Computed values

1. low-density amorphous InGaZnO<sub>4</sub> (4.75 g/cm³), hydroxyl's H at interstitial H (charge +1): LAK on r2SCAN geometries (remark: such values missed their lab check, which had only other elements; a learned potential made the glass; some sites aren't minima in HSE06; some sites include a lasting rearrangement of the glass) arithmetic mean of the ²H C_Q magnitudes at the 3 sites where the O carrying the H is bound to 2 In and 1 Ga 0.235 MHz, arithmetic mean of the ²H C_Q magnitudes at the 3 sites where the O carrying the H is bound to 2 In and 1 Zn 0.280 MHz, size of the quadrupole coupling C_Q of ²H (mean over the 3 sites where its O is bonded to 3 In) 0.244 MHz, arithmetic mean of the ²H C_Q magnitudes at the 3 sites where the O carrying the H is bound to 1 In and 1 Ga 0.281 MHz, size of the quadrupole coupling C_Q of ²H (mean over the 3 sites where its O is bonded to 1 In, 1 Ga and 1 Zn) 0.257 MHz, arithmetic mean of the ²H C_Q magnitudes at the 7 sites where the O carrying the H is bound to 1 In and 2 Zn 0.239 MHz